1. Nb2Pd9Bi (No. 123), scandium incorporated on the niobium sublattice (ScNb), 1 in 4: r2SCAN-L (remark: doubtful: it includes the strain energy of another functional's geometry) substitution energy -2.3 eV
2. Nb10Si7 (No. 162), gallium incorporated on the silicon sublattice (GaSi) (6-fold site), 1 in 14: HSE06 substitution energy 1.0 eV
3. TiGeTe4 (No. 36), antimony incorporated on the tellurium sublattice (SbTe) (site 4 of 4), 1 in 24: LDA (remark: doubtful: it includes the strain energy of another functional's geometry) substitution energy 0.4 eV
4. V2AlC MAX phase (No. 194), molybdenum incorporated on the aluminum sublattice (Mo_Al), 1 in 8: HSE06 (remark: doubtful: it includes the strain energy of another functional's geometry) substitution energy 1.1 eV
5. MgCd6Se3Te4 (No. 160), bismuth incorporated on the cadmium sublattice (BiCd) (site 5 of 6), 1 in 18: HSE06 substitution energy 2.1 eV
6. D019 WIr3 (No. 194), rhodium incorporated on the tungsten sublattice (RhW), 1 in 6: r²SCAN substitution energy 1.8 eV
7. Ag3PS4 (No. 31), carbon incorporated on the phosphorus sublattice (CP), 1 in 4: r2SCAN+SOC substitution energy 3.3 eV
8. Heusler MnCo2Si, magnesium incorporated on the silicon sublattice (MgSi), 1 in 8: r²SCAN substitution energy 2.4 eV